With G0W0 with spin-orbit coupling, we obtain for lead-tin yellow type I (Pb2SnO4) (space group P42/mbc) a calculated VBM–CBM gap of 3.63 eV.

Calculations on YIn3S6 (space group P21/m) with HSE yield a calculated VBM–CBM gap of 1.99 eV.